DFT results

At the PW6B95-D3(BJ)//ωB97X-D3(BJ) level, the gas-phase protolysis MoH2Cp2 + N2H4 → MoH2(NH2NH)Cp + CpH (remark: the same calculation in ωB97M-V missed its lab check on activation energies) shows an enthalpy of the singlet transition state relative to the separated reactants at 298 K of 161.3 kJ/mol.
At the r²SCAN+rVV10 level, a free-standing (001) film of 6 cation layers cut from tetragonal (P42/nmc) ZrO2 (indexed on a 3.6 × 3.6 × 5.2 Å cell, with 1 NH3 taken up on each face per 26 Å² cell) (remark: not checked against measurements; the film left that phase as it relaxed, and what it became depends on the search; sensitive to the arrangement of H) shows a mean bond distance of OH bridging 2 cations on the side with the lower vacuum level of 2.17 Å and a mean net charge per OH from Bader analysis (bound to 2 cations, lower-vacuum-level face) of -0.69 e.